Formula  Case  Functional  Remark  Result
H2 adsorbed on bare W(110)  coverage 0.88 per nm², intact  vdW-DF2  partly dissociated, with a bond stretched by over 18%; at best metastable, as a reacted form is lower in r2SCAN+rVV10  minimum H-W distance between adsorbate H and surface W 2.01 Å
AlH2(iPr-amd) adsorbed on Al-terminated θ-CuAl2(001)  iPr-amd: N,N'-diisopropylacetamidinate  rev-vdW-DF2  this method missed its lab check  E_ad (negative = bound) -1.86 eV; formation energy relative to Al(s), CH4(g), NH3(g) and H2(g) 4.36 eV
melt-quenched amorphous InGaZnO4 (quench rate 270 K/ps)  In atom (bonded to 5 O; 3.55 Å from the defect) at an O vacancy holding two H (charge +2; as one H on metal and a hydroxyl; the missing O was bonded to 1 In, 1 Ga and 2 Zn; nearest metals Ga at 1.8 Å, In at 2.1 Å, Zn at 2.4 Å, Zn at 2.5 Å and In at 3.5 Å)  HSE06 on r2SCAN geometries  such values missed their lab check, which had only other elements; a learned potential made the glass  C_Q (e²qQ/h) of ¹¹⁵In 133 MHz
layered hexagonal (held flat) AlN with Er on 50% of the cation sites  stress-free, one quasi-random Al24Er24N48 cell  PBEsol  not checked against measurements  cell parameter a 3.624 Å; lattice constant c 4.619 Å
1 ML H(fcc)/Ru(0001)  N atom (bonded to 2 C and Zr; one of 3 alike) of intact adsorbed Zr(NMe2)4, areal coverage of 0.99 per square nanometer  RPBE ΔSCF on r2SCAN+rVV10 geometries  its lab check passed, but had no case like this; partly dissociated, with a bond stretched by over 18%; a bond of the surface opens; the hole is probably overscreened in this small cell; a charge-transfer final state, so the main line may lie higher  N 1s core-level binding energy relative to E_F (calibrated against one experimental peak) 397.60 eV
decomposition of surface-bound CoH(PF3)4 to surface-bound CoH(PF3)3 and PF3 on silicon-terminated CoSi2(111)  -  harmonic transition-state theory on optB88-vdW//rev-vdW-DF2  the same calculation in rev-vdW-DF2 missed its lab check on barriers  log10 k_fwd (s⁻¹) at 200 °C -2.0; log10 k_fwd (s⁻¹) at 300 °C 0.8; log10 k_fwd (s⁻¹) at 400 °C 2.8; log10(k_rev/s⁻¹) at 300 °C, per site at unit coverages -9.4; log10 of the reaction probability per gas-surface collision at 300 °C -10.7
an O vacancy with added NH near the interface of amorphous Al2O3 on amorphous In3GaZn2O8  0.4 Å into the amorphous In3GaZn2O8 from interface 1  r2SCAN  one site in one model; a metastable level in HSE06; the glass itself may hold the carrier; includes a wider rearrangement of the stack; the same calculation in HSE06 missed its lab check  thermodynamic transition level ε(+3/+2) relative to the valence band maximum of amorphous In3GaZn2O8 0.88 eV
a-TiO2 slab with 4.1 surface OH per nm²  reaction [C4H11O3P]* + Ru(tmm)(CO)3 → [C4H11O3P]Ru(tmm)(CO)2* + CO (Ru(tmm)(CO)3 = tricarbonyl(trimethylenemethane)ruthenium) at a full inhibitor layer of butylphosphonic acid (bound by BuPO3H2 + OH* → PC4H10O3* + H2O; 3.4 per nm²), A = 1.46 nm², P = 10 Pa  transition-state theory on HSE06-D3(BJ)//r2SCAN+rVV10  not checked against measurements; an unconfirmed saddle; one patch of a glass that a learned potential made; the separated products may be too high; with estimated vibrations  log10 of the net rate per site in s⁻¹ at 150 °C, ignoring competing reactions -14.0; log10 of the net rate per site in s⁻¹ at 250 °C, ignoring competing reactions -11.5; log10 of the net rate per site in s⁻¹ at 350 °C, ignoring competing reactions -9.8
C7H6N2 binding to [Ga(H2O)6]³⁺ in water (giving [Ga(C7H6N2)(H2O)5]³⁺ + H2O)  ligand, in any protonation state: benzimidazole  r2SCAN-D4/SMD//B3LYP-D4 with 12 explicit outer waters  the same calculation in ωB97M-V/SMD missed its lab check; the method's mean absolute error on like measurements is 1.9 log units  log K for binding at 25 °C 2.3
wurtzite aluminum nitride  zinc at an interstitial site, charge state +2, free-carrier scattering neglected, defect concentration 1 × 10²⁰ cm⁻³  HSE06 (partly with r2SCAN force constants) + T-matrix and Boltzmann transport  the same calculation in r2SCAN missed its lab check on dopants that give free carriers; the defect's scattering is probably a little low  mode-averaged phonon-defect scattering rate at 2 THz with only the interatomic force constants (IFCs) perturbed 0.34 ns⁻¹; mode-averaged phonon-defect scattering rate at 3 THz with only the interatomic force constants (IFCs) perturbed 2.9 ns⁻¹; mode-averaged phonon-defect scattering rate at 4 THz with only the interatomic force constants (IFCs) perturbed 23 ns⁻¹; mode-averaged phonon-defect scattering rate at 6 THz with only the interatomic force constants (IFCs) perturbed 79 ns⁻¹; mode-averaged phonon-defect scattering rate at 8 THz with only the interatomic force constants (IFCs) perturbed 150 ns⁻¹; mode-averaged phonon-defect scattering rate at 12 THz with only the interatomic force constants (IFCs) perturbed 200 ns⁻¹
zero-bias MIM junction of FE Hf0.5Zr0.5O2(001) (Pca2_1) with Mo(110) on both sides  8 cation planes thick, ordered alloy, bcc Mo strained to fit the film, abrupt single-domain model, polarization counted from cubic fluorite, with 1/2 O added and 1/2 H added for each outermost cation at its top interface, polarized toward the top interface  PBEsol on r2SCAN+rVV10 geometries  not checked against measurements  out-of-plane electric field E_z inside the film (negative if antiparallel to P) -0.6 MV/cm
Ta2O5 in non-crystalline form  one N2 molecule, at the transition state in the bottleneck of one simulation cell, within a ring of 5 Ta and 5 O, centered 1.31 Å from the nearest atom of the unperturbed glass, shortest contact N···O 2.41 Å  r2SCAN+rVV10  a learned potential made the glass; bonds of the glass change  highest harmonic frequency from the guest-only partial Hessian 2390 cm⁻¹; 2nd highest harmonic eigenfrequency of the guest with the glass immobilised 360 cm⁻¹; 3rd highest harmonic normal-mode frequency of the gas species with the glass network fixed 350 cm⁻¹; rigid-host harmonic frequency ω of guest mode 4 (in descending order of frequency) 310 cm⁻¹; rigid-host harmonic frequency ω of guest mode 5 (in descending order of frequency) 210 cm⁻¹